compound, space group, theory, result
monoclinic Na2MgMnF6, P2_1/c, "a learned potential, harmonic, on a structure that the potential relaxed and DFT didn't", "MLIP-predicted lowest ω_opt(Γ) (< 0 if imaginary) 69 cm^-1; MLIP highest zone-center phonon frequency without the non-analytical correction 495 cm^-1; MLIP-predicted frequency of the softest cell-doubling mode (negative for an unstable mode) 60 cm^-1; frequency of the most unstable phonon mode with a machine-learned interatomic potential (negative, or 0 if all modes are stable) 0 cm^-1; highest phonon wavenumber calculated with a machine-learning force field 543 cm^-1; MLIP-predicted mean phonon wavenumber 259 cm^-1"
orthorhombic Sr2AuScO4, Imma, r²SCAN, V/N 16.7 Å3/atom